* hydroxylated monoclinic ZrO2(-111), with 4.5 bridging OH per nm², F atom (bonded to C, and to Zr of the surface) of intact adsorbed octafluorocyclobutane, coverage 0.75 per nm²: r2SCAN ΔSCF on r2SCAN+rVV10 geometries (remark: not checked against measurements) F 1s binding energy shift relative to F bonded to C in gas-phase C₄F₈ -0.78 eV, F 1s binding-energy shift excluding final-state relaxation, relative to F bound to C in gaseous C₄F₈ 0.71 eV, screening contribution to the F 1s binding energy shift with respect to F bound to C in gaseous C₄F₈ -1.49 eV